DFT results

With DFT-r2SCAN, we obtain for a (01-15)-oriented surface of rhombohedral KLaTh2Te4 (space group R-3m, No. 166) a work function of 2.62 eV. Calculations on the (001) surface of Mn2FeN3 (space group I4/mmm) with DFT-r2SCAN yield a work function of 4.19 eV. Calculations on a (111)-oriented surface of tetragonal TiPt2Zn (space group P4/mmm, No. 123) with DFT-r2SCAN yield a work function of 4.44 eV. With DFT-r2SCAN, we obtain for a (210)-oriented surface of cubic Mn2CrAl (space group Fm-3m, No. 225) a work function of 4.08 eV. Calculations on a (02-21)-oriented surface of rhombohedral Nb7C6 (space group R-3, No. 148) with DFT-PBEsol yield a work function of 3.44 eV. Calculations on a (100)-oriented surface of tetragonal V6TcRh (space group I4/mmm, No. 139) with DFT-r2SCAN yield a work function of 4.68 eV. With DFT-r2SCAN, we obtain for a (001)-oriented surface of tetragonal KRh4Ga2Bi2 (space group P4/mmm, No. 123) a work function of 2.26 eV. Calculations on a (110)-oriented surface of orthorhombic Ta2NiRhBe2 (space group Cmcm, No. 63) (spin polarization neglected) with DFT-r2SCAN yield a work function of 4.19 eV.